Simulation summary

crystal  theory  remark  result
Rh(001)–rock salt-structured NbN(001) interface  r2SCAN+rVV10  -  W_sep 3.77 J m-2; interfacial work of adhesion (bounded above by 2γ of the metal) 3.77 J m-2; equilibrium contact angle 76.9 deg; separation between the metal and substrate slabs 2.00 angstrom
Cd₀.₅₆₂₅Mg₀.₄₃₇₅Se₀.₆₈₇₅Te₀.₃₁₂₅/In₀.₁₈₇₅Al₀.₈₁₂₅As₀.₃₇₅Sb₀.₆₂₅ heterojunction grown on GaSb(110)  HSE06 with spin–orbit coupling  this method failed a lab check: barrier for electrons  Ec(second layer) - Ec(first layer) 0.705 eV
rhombohedral RbHoS₂(101̄4) on orthorhombic Ca₂SiO₄(010)  r2SCAN+rVV10 with HSE06 band edges  4f levels left out  Ev(film) - Ev(substrate) 1.80 eV; Ec(film) - Ec(substrate) -0.973 eV
film of cubic HfN(100) on cubic GaP(110)  r2SCAN+rVV10  this method failed a lab check: work of separation  W_sep 1.60 J m-2
ZnPS₃/GaSe vdW heterojunction  HSE06 with r2SCAN's spin-orbit shift  -  calculated bandgap of the bottom layer 2.98 eV; calculated bandgap of the top layer 3.43 eV
film of cubic CdS(110) on cubic InAs(110)  r2SCAN+rVV10  -  W_sep 1.20 J m-2; minimum interfacial distance 2.56 angstrom; interface dipole barrier 0.251 eV
zircon-type tantalum orthoborate  DFT (r2SCAN)  -  enthalpy of formation -2.93 eV/atom
Fm-3m Ag(111) on I4/mmm Bi2O2Se(103)  r2SCAN+rVV10  this method failed a lab check: work of separation  W_sep 0.971 J m-2
pyrite-type CuS₂(100) deposited on rock-salt MgO(100)  r2SCAN+rVV10 with HSE06 band edges  this method failed a lab check: a barrier's change between two metals on one substrate  n-type SBH 5.58 eV; p-type SBH 1.12 eV
Cu(001) on Li3PO4(110) (lithiophosphate structure)  r2SCAN+rVV10  this method failed a lab check: a work of adhesion's change between two substrates  W_sep 0.550 J m-2; interfacial work of adhesion (bounded above by 2γ of the metal) 0.555 J m-2; equilibrium contact angle 137 deg
film of tetragonal SrS₂(100) on monoclinic BiVO₄(110)  r2SCAN+rVV10  -  W_sep 0.981 J m-2; minimum interfacial distance 2.46 angstrom; interface dipole barrier 0.527 eV
rhombohedral Ba₂NF(101̄4) on tetragonal CuInSe₂(110)  r2SCAN+rVV10 with HSE06 band edges  -  Ev(film) - Ev(substrate) 0.105 eV; Ec(film) - Ec(substrate) 1.20 eV